Simulation summary

Calculations on AlYIn2N4 (P3m1) (+1.5% isotropic strain within the (0001) plane) with DFT-PBE yield a calculated minimum direct band gap of 0.724 eV.

With PBE+U, we obtain for V4Bi2O11 (C2/m) a maximum atom-resolved spin moment of 1.060 μB.